- Ru at the Σ7 (321)/[-111] symmetric tilt GB in bcc Mo, solute replacing Mo at 0.8 Å from the GB plane, coverage of 1 atom per 0.93 nm²: r2SCAN (remark: this method missed its lab check) segregation energy from a substitutional site in bulk Mo (negative if bound) -0.55 eV
- tin at the coincidence-lattice interface of molybdenum (110) with the titanium-terminated (111) face of TiN, 1 solute per 0.98 nm², 14:13 surface unit cell match, twist angle 0.8°, TiN strain 0.2% and -2.7%: PBEsol (remark: not checked against measurements; an idealized interface, with no sites tried inside the TiN) segregation energy from a substitutional site in bulk Mo (negative if bound) (most stable site) -0.74 eV